First-principles data

| Crystal | System | Theory | Remark | Energy with respect to 0.75 rock-salt SrO + 0.25 wurtzite BeO [meV per formula unit] |
|---|---|---|---|---|
| rocksalt SrO with 4 Sr replaced by Be in a supercell of 16 formula units | one quasi-random cell, stress-free | LDA | not checked against measurements | 290.6 |